Computed values

We ran RPBE + defect scattering theory on OsSi (Pm-3m) (remark: not checked against measurements; may not be converged with the cell's size; spin-orbit coupling would change it) and found that its ρ_0 per at.% excess Os (dilute limit, Si vacancies) is 14.0 μΩ-cm and its ρ_0 per at.% excess Si (dilute limit, Os vacancies) is 8.18 μΩ-cm.

We ran r2SCAN + defect scattering theory on Os2Al3 (I4/mmm) (remark: not checked against measurements) and found that its ρ_0 per at.% excess Os (dilute limit, Os_Al antisite, Wyckoff position 2a) is 57.5 μΩ-cm.